First-principles data

Task: estimate the rev-vdW-DF2 result for the dissociation of adsorbed CH2CHCCH2O into adsorbed CHCHCCH2O and H on Ru(10-15) (remark: not checked against measurements).
Answer: reaction energy at infinite separation of the adsorbed species -0.39 eV

Task: estimate the RPBE//rev-vdW-DF2 result for the dissociation of adsorbed CH2C(O)CC(C)O into adsorbed CHC(O)CC(C)O and H on Mo(321) (remark: not checked against measurements).
Answer: reaction energy at infinite separation of the adsorbed species -0.62 eV